DFT results

CaB₂C₂ in I4/mcm, #140, (100) facet, 8.0 Å slab | HSE06 | electron affinity: 3.11 eV
Hf3ZrS2Se6, sheet | r2SCAN | electron affinity: 5.04 eV
scandium oxyiodide, O-site S (site 2 of 2) in a sheet, sublattice concentration 1/8 | rev-vdW-DF2 (remark: doubtful) | electron affinity: 4.12 eV
Ba₂SeTe in P4/mmm, #123, (110) facet, 13.5 Å slab | TASK | electron affinity: 1.23 eV